Simulation summary

Calculations on Ba₂ScAgO₄ [P4/mmm] with mBJ (remark: doubtful) yield a conduction-band effective mass of 1.81 m_e.

With PBEsol+D4+SOC, we obtain for Ca₂SeF₂ [I4/mmm] a conduction-band effective mass of 0.53 m_e.

Calculations on Ag₂PbSiS₂Se₂ [Fmm2] with PBEsol yield a conduction-band effective mass of 0.31 m_e.

Calculations on Cs₂CdCl₂Br₂ [I4/mmm] with PBEsol yield a conduction-band effective mass of 0.45 m_e.

With HISS, we obtain for VMnAl2 [F-43m] a conduction-band effective mass of 0.62 m_e.

With HSE06, we obtain for Sr₃BiBr₃ [Pm3̄m] a conduction-band effective mass of 0.33 m_e.

With LDA, we obtain for BeZnGeSiAs₄ [I4̄] a conduction-band effective mass of 0.31 m_e.

Calculations on Mg₃GeSe₄ [I4̄2m] with r²SCAN+D3(BJ) yield a conduction-band effective mass of 0.52 m_e.

Calculations on Nb₃ReS₈ [R3m] with vdW-DF3-opt2 (remark: doubtful: the gap is so narrow that the bands may be inverted) yield a conduction-band effective mass of 1.35 m_e.

Calculations on ZnCdAl2Cl8 [P1] with optB88-vdW yield a conduction-band effective mass of 0.72 m_e.

Calculations on Ta₂WO₈ [Cm] with MS-PBEl yield a conduction-band effective mass of 0.82 m_e.

With r2SCAN, we obtain for In₂Ga₃N₅ [I4̄m2] a conduction-band effective mass of 0.10 m_e.

Calculations on Ti₂Pd₂GeSi [R3m] with WC yield a conduction-band effective mass of 1.06 m_e.

With WC, we obtain for Cd₆SeS₅ [P6̄2m] a conduction-band effective mass of 0.08 m_e.

Calculations on HfSnS₄ [C2/c] with rVV10 yield a conduction-band effective mass of 0.68 m_e.

Calculations on Cs₂Mg₂Si₂O₇ [P3̄1m] with LAK yield a conduction-band effective mass of 0.40 m_e.